| compound | space group | system | functional | remark | result |
|---|---|---|---|---|---|
| nitrogen vacancy (V_N) in the vicinity of the Si2N2O/Si(001) interface | - | 0.7 Å from interface 2 in a-Si2N2O, coordinated by 3 Si | HSE06 hybrid DFT | one site in one model; one charge is only metastable; the defect moves or rebonds away from this site; this method missed its lab check; includes rebonding | ΔQ = (Σ m_i ΔR_i²)^½ between charge states +1 and -1 10.8 amu^½ Å |
| monoclinic ZrO2 | P21/c, monoclinic | Li substitutional on Zr (Li_{Zr}), M_tot = 1 μ_B at q = -2, M_tot = 0 μ_B at q = -3 | r2SCAN meta-GGA | one charge is never the lowest (negative U) | ΔQ in the one-dimensional configuration coordinate diagram (-2/-3) 2.19 amu^½ Å; largest atom displacement on changing charge state, -2/-3 0.20 Å |
| low quartz (SiO2) | - | C substitutional on Si (C_{Si}), M_tot = 1 μ_B at q = +1, M_tot = 0 μ_B at q = 0 | HISS | - | ΔQ in the one-dimensional configuration coordinate diagram (+1/0) 6.11 amu^½ Å; largest atom displacement on changing charge state, +1/0 0.77 Å |
| monoclinic HfO2 | P21/c | F on O's site next to interstitial H, on the O site with 3 Hf neighbours at a mean 2.08 Å, net spin 1 μB at charge -1 and 0 μB at charge -2, in a metastable form at charge -2 | HISS | one charge is never the lowest (negative U) | ΔQ in the one-dimensional configuration coordinate diagram (-1/-2) 2.52 amu^½ Å; largest atom displacement on changing charge state, -1/-2 0.16 Å |
| an O vacancy near the interface of amorphous Al2O3 on amorphous SiO2 | - | 2.1 Å into the amorphous Al2O3 from interface 2, at a site bonded to 3 Al | HSE06 hybrid DFT | one site in one model; the glass itself may hold the carrier; this method missed its lab check; includes rebonding | ΔQ = (Σ m_i ΔR_i²)^½ between charge states 0 and -2 9.2 amu^½ Å |
| 4H-SiC | - | Cl-vacancy pair (Cl_{C}–V_{C}), C(h)–C(h) pair, M = 1 μB (q = 0), M = 0 μB (q = -1) | r2SCAN meta-GGA | - | ΔQ in the one-dimensional configuration coordinate diagram (0/-1) 1.01 amu^½ Å; largest atom displacement on changing charge state, 0/-1 0.14 Å |
| interstitial H near the interface of SiO2 on Si(001) under 1.5% biaxial tension | - | 5.5 Å inside a-SiO2 from interface 1, coordinated by 1 O (q = +1) or 1 Si (q = -1) | HSE06 hybrid DFT | one site in one model; one charge is only metastable; this method missed its lab check; includes rebonding | ΔQ = (Σ m_i ΔR_i²)^½ between charge states +1 and 0 4.7 amu^½ Å |
| Ge | - | substitutional Cu (Cu_{Ge}), M_tot = 2 μ_B at q = -1, M_tot = 1 μ_B at q = -2 | DD-r2SCAN | the spin is unsure; depends on the cell's size | ΔQ in the one-dimensional configuration coordinate diagram (-1/-2) 1.89 amu^½ Å; largest atom displacement on changing charge state, -1/-2 0.07 Å |
| Si | - | H interstitial (H_{i}), M_tot = 0 μ_B at q = +1, M_tot = 1 μ_B at q = 0 | DD-r2SCAN | one charge is never the lowest (negative U) | ΔQ in the one-dimensional configuration coordinate diagram (+1/0) 0.57 amu^½ Å; largest atom displacement on changing charge state, +1/0 0.04 Å |
| Ga1 N1 | - | vacancy-H pair (V_{Ga}–H_{i}), M_tot = 1 μ_B at q = -1, M_tot = 0 μ_B at q = -2 | DD-r2SCAN | - | ΔQ in the one-dimensional configuration coordinate diagram (-1/-2) 1.76 amu^½ Å; largest atom displacement on changing charge state, -1/-2 0.12 Å |
| hexagonal La2O3 | P-3m1, trigonal | La vacancy (V_{La}), M_tot = 1 μ_B at q = -2, M_tot = 0 μ_B at q = -3 | HISS | one charge is never the lowest (negative U) | ΔQ in the one-dimensional configuration coordinate diagram (-2/-3) 3.95 amu^½ Å; largest atom displacement on changing charge state, -2/-3 0.24 Å |
| beta-Ga2O3 | - | N interstitial (N_{i}), M_tot = 2 μ_B at q = +1, M_tot = 1 μ_B at q = 0, metastable state at q = +1 | r2SCAN meta-GGA | - | ΔQ in the one-dimensional configuration coordinate diagram (+1/0) 2.41 amu^½ Å; largest atom displacement on changing charge state, +1/0 0.20 Å |
| oxygen vacancy (V_O) in the vicinity of the GeO2/Ge(001) interface | - | 4.9 Å from interface 2 in a-GeO2, coordinated by 2 Ge | HSE06 hybrid DFT | one site in one model; one charge is only metastable; not converged with the cell's size; this method missed its lab check; includes rebonding | ΔQ = (Σ m_i ΔR_i²)^½ between charge states +2 and 0 15.3 amu^½ Å |
| Si2N2O | Cmc21 | vacancy of O, net spin 1 μB at charge -1 and 0 μB at charge -2 | DD-r2SCAN | - | ΔQ in the one-dimensional configuration coordinate diagram (-1/-2) 2.53 amu^½ Å; largest atom displacement on changing charge state, -1/-2 0.29 Å |
| Al1 As1 | - | Co substitutional on Al (Co_{Al}), M_tot = 2 μ_B at q = 0, M_tot = 3 μ_B at q = -1 | r2SCAN meta-GGA | - | ΔQ in the one-dimensional configuration coordinate diagram (0/-1) 1.50 amu^½ Å; largest atom displacement on changing charge state, 0/-1 0.05 Å |
| near-interface oxygen vacancy at the Al2O3/In0.5Ga0.5As(001) interface with cation termination | - | 4.5 Å into the amorphous Al2O3 from interface 2, the lower cation-terminated (001) face of In0.5Ga0.5As against Al2O3, at a site bonded to 3 Al | HSE06 hybrid DFT | one site in one model; one charge is only metastable; a lower structure may be missing; this method missed its lab check; includes rebonding | ΔQ = (Σ m_i ΔR_i²)^½ between charge states +2 and 0 9.3 amu^½ Å |
| beta-Si3N4 | - | Pt substitutional on Si (Pt_{Si}), M_tot = 1 μ_B at q = -3, M_tot = 0 μ_B at q = -4 | DD-r2SCAN | an unsure charge correction | ΔQ in the one-dimensional configuration coordinate diagram (-3/-4) 4.65 amu^½ Å; largest atom displacement on changing charge state, -3/-4 0.30 Å |
| O vacancy near the interface of HfO2/SiO2 on Si(001) | - | 2.6 Å into the amorphous SiO2 from interface 3, the second interface of SiO2 with HfO2, at a site bonded to 1 Hf + 1 Si | HSE06 hybrid DFT | one site in one model; this method missed its lab check; includes rebonding | ΔQ = (Σ m_i ΔR_i²)^½ between charge states +2 and 0 22.3 amu^½ Å |
| wurtzite AlN | P63mc | N on Al's site, net spin 1 μB at charge -1 and 2 μB at charge -2 | HSE06 hybrid DFT | - | ΔQ in the one-dimensional configuration coordinate diagram (-1/-2) 5.06 amu^½ Å; largest atom displacement on changing charge state, -1/-2 0.98 Å |
| Ga1 In1 O4 Zn1 | P2/m, monoclinic | Sn-vacancy pair (Sn_{Ga}–V_{O}), cation-ordered structure, O site coordinated by 2 Ga + 2 Zn, average distance 1.99 Å, total magnetic moment 0 μB for q = +3 and 1 μB for q = +2, metastable configuration for q = +3 | HSE06 hybrid DFT | one charge is never the lowest (negative U); the pair isn't bound at some charges | ΔQ in the one-dimensional configuration coordinate diagram (+3/+2) 5.39 amu^½ Å; largest atom displacement on changing charge state, +3/+2 0.40 Å |
| zinc-blende Si0.5Ge0.5 | - | B-vacancy pair (B_{Ge}–V_{Si}), chemically ordered alloy, total spin moment of 0 μ_B in the +1 charge state and 1 μ_B in the 0 charge state | HSE06 hybrid DFT | - | ΔQ in the one-dimensional configuration coordinate diagram (+1/0) 3.84 amu^½ Å; largest atom displacement on changing charge state, +1/0 0.26 Å |
| Mg1 O1 | - | P substitutional on O (P_{O}), M_tot = 1 μ_B at q = +4, M_tot = 0 μ_B at q = +3 | r2SCAN meta-GGA | it has rearranged away from the named sites; one charge is never the lowest (negative U); an unsure charge correction | ΔQ in the one-dimensional configuration coordinate diagram (+4/+3) 1.42 amu^½ Å; largest atom displacement on changing charge state, +4/+3 0.14 Å |
| interstitial H atom in the vicinity of the a-Al2O3/a-In3GaZn2O8 interface | - | 5.8 Å inside a-Al2O3 from interface 1, coordinated by 1 O (q = +1) or 2 Al (q = -1) | HSE06 hybrid DFT | one site in one model; one charge is only metastable; its depth differs with its charge; this method missed its lab check; includes rebonding | ΔQ = (Σ m_i ΔR_i²)^½ between charge states +1 and -1 9.7 amu^½ Å |
| nitrogen vacancy (V_N) in the vicinity of the Si3N4/Si(001) interface | - | 0.2 Å from interface 2 in a-Si3N4, coordinated by 3 Si | HSE06 hybrid DFT | one site in one model; a nearby site is lower; a lower state of another sort isn't counted; this method missed its lab check; includes rebonding | ΔQ = (Σ m_i ΔR_i²)^½ between charge states +3 and +1 12.5 amu^½ Å |
| cubic diamond (C) | - | substitutional Mo (Mo_{C}), M_tot = 2 μ_B at q = 0, M_tot = 1 μ_B at q = -1 | DD-r2SCAN | - | ΔQ in the one-dimensional configuration coordinate diagram (0/-1) 0.18 amu^½ Å; largest atom displacement on changing charge state, 0/-1 0.01 Å |
| alpha-Al2O3 | R-3c | interstitial C, net spin 1 μB at charge +1 and 0 μB at charge 0, in a metastable form at charge +1 | HISS | one charge is never the lowest (negative U) | ΔQ in the one-dimensional configuration coordinate diagram (+1/0) 1.34 amu^½ Å; largest atom displacement on changing charge state, +1/0 0.10 Å |